Computed values

| Crystal | Theory | Remark | Activation energy in the easiest direction minus the bulk's [eV] | Activation energy in the easiest direction minus the bulk's, plus the segregation energy [eV] |
|---|---|---|---|---|
| S diffusion along the Σ7 (321)[-111] symmetric tilt grain boundary in fcc Cu | RPBE | the same calculation in r2SCAN missed its lab check; may depend on the cell's width | -0.24 | -1.15 |